Simulation summary

Crystal & Space group & Functional & Remark & Highest mode slope [cm-1/GPa] & Highest mode Gruneisen parameter & Least Gruneisen parameter of modes from 50 cm-1 & Bulk modulus [GPa] \\
\hline
V6Ni16Si7 & Fm-3m & r²SCAN & In frozen waves, with the same functional and other k-points, the mode nearest to the one at 119 cm⁻¹ lies at 129, so that frequency is doubtful & 4.3 & 1.77 & 0.4 & 202 \\
YSc$_{3}$O$_{6}$ & P2$_{1}$/m & r²SCAN & - & 4.6 & 1.24 & 0.74 & 181 \\
Bi$_{6}$SeO$_{12}$ & R$\bar{3}$ & r²SCAN & - & 0.4 & 0.04 & -1.39 & 72 \\
MgPd2 & Pnma & r²SCAN & - & 4.2 & 1.88 & 1.2 & 127 \\